First-principles data

Compound  System  Method  Remark  Result
clean W(110) surface  WF6 adsorbed on a full inhibitor layer of bis(dimethylamino)dimethylsilane (bound by SiMe2(NMe2)2 → SiC4H12N* + C2H6N*; 1.3 per nm²), in-plane cell area 1.48 nm², pressure of the gas 10 Pa  transition-state theory on optB88-vdW//r²SCAN+rVV10  not checked against measurements; the inhibitors move aside, over an unknown barrier; with estimated vibrations  log10 of the equilibrium fractional coverage by the intact molecule at 400 °C, ignoring reactions -9.6
aminated m-HfO2(001) slab carrying bridge-bonded NH2 (3.8 nm⁻²) and bridge-bonded OH (3.8 nm⁻²)  HfCl4 adsorbed on a full inhibitor layer of aniline (bound by aniline + NH2* → C6H6N* + NH3; 3.8 per nm²), cell footprint 1.06 nm²  transition-state theory on r²SCAN+rVV10  not checked against measurements; the slab has a lower form; with estimated vibrations  kB T² d ln k_des/dT for molecular desorption at 250 °C 0.86 eV; lg(A/s⁻¹) for desorption of the undissociated molecule, T = 250 °C 17.8; base-10 logarithm of the rate constant for desorption of the intact molecule in s⁻¹ at 150 °C 7.5; base-10 logarithm of the rate constant for desorption of the intact molecule in s⁻¹ at 250 °C 9.5; base-10 logarithm of the rate constant for desorption of the intact molecule in s⁻¹ at 350 °C 10.8
bare TiN(100) slab  reaction Ru(EtCp)(NC4H4) → C11H12NRu* + H* (by C-H scission, on the surface's metal atoms; Ru(EtCp)(NC4H4) = (ethylcyclopentadienyl)(pyrrolyl)ruthenium) at a full inhibitor layer of bis(dimethylamino)dimethylsilane (bound by SiMe2(NMe2)2 → SiC4H12N* + C2H6N*; 1.1 per nm²), cell footprint 1.78 nm²  rev-vdW-DF2//r²SCAN+rVV10  not checked against measurements  reaction energy with the products still adsorbed, referenced to the separated reactants 0.82 eV
clean Ru(0001) surface  reaction Cu(hfac)2 → C10HCuF12O4* + H* (by C-H scission; Cu(hfac)2 = bis(hexafluoroacetylacetonato)copper), in-plane cell area 1.57 nm², pressure of the gas 10 Pa  transition-state theory on optB88-vdW//r²SCAN+rVV10  r2SCAN+rVV10 missed its lab check on sticking probabilities; assumes that the H is carried off; crowded by its periodic images; the adsorbed molecule has a nearly broken bond  log10 of the net rate per site in s⁻¹ at 150 °C, ignoring competing reactions -3.3; log10 of the net rate per site in s⁻¹ at 250 °C, ignoring competing reactions -0.1; log10 of the net rate per site in s⁻¹ at 350 °C, ignoring competing reactions 2.1; log10 of the net rate per site in s⁻¹ at 450 °C, ignoring competing reactions 3.5
amorphous SiO2 with 4.1 OH per 100 Å² of surface  reaction [C8H18O3P]* + Ru(tmm)(CO)3 → [C8H18O3P]Ru(tmm)(CO)2* + CO (Ru(tmm)(CO)3 = tricarbonyl(trimethylenemethane)ruthenium) at a full inhibitor layer of octylphosphonic acid (bound by OctPO3H2 + OH* → PC8H18O3* + H2O; 4.1 per nm²), less one molecule per cell,, in-plane cell area 1.45 nm², pressure of the gas 10 Pa  transition-state theory on optB88-vdW//r²SCAN+rVV10  not checked against measurements; an unconfirmed saddle; one patch of a glass that a learned potential made; the reference layer relaxed to a lower form; the slab has a lower form; with estimated vibrations  Arrhenius activation energy at 250 °C, relative to the adsorbed state 2.13 eV; common logarithm of the forward reaction rate coefficient (per second, from the adsorbed state) at 250 °C -8.6; log10 of the reverse rate constant in s⁻¹ at 250 °C 10.8; log10 of the reactive uptake coefficient at 250 °C -19.9
clean Cu(111) surface  (cyclopentadienyl)tris(dimethylamido)hafnium adsorbed on a full inhibitor layer of octylphosphonic acid (bound by OctPO3H2 → PC8H18O3* + ½ H2; 5.4 per nm²), less one molecule per cell,, cell footprint 1.48 nm²  r²SCAN+rVV10  the reference layer relaxed to a lower form  smallest separation between an N atom of the molecule and an H atom of an inhibitor 2.51 Å; height of the precursor's Hf relative to the undisturbed layer's topmost non-H atom 3.4 Å; Bader net charge of the adsorbate 0.02 e